Simulation summary

Q: What does r2SCAN+rVV10 give for MoNi5 (space group Cmmm)?
A: The energy of formation is 0.01 eV per atom.

Task: estimate the vdW-DF3-opt2 result for YGa2Si2 (space group #12) (remark: doubtful: it includes the strain energy of another functional's geometry).
Answer: energy of formation -0.22 eV per atom

Task: estimate the PBEsol+D3(BJ) result for BaIn4Ge2Si (space group #123) (remark: doubtful: it includes the strain energy of another functional's geometry).
Answer: energy of formation -0.12 eV per atom

Task: estimate the PBEsol+SOC result for Ba4P2IBr (space group #10).
Answer: energy of formation -1.59 eV per atom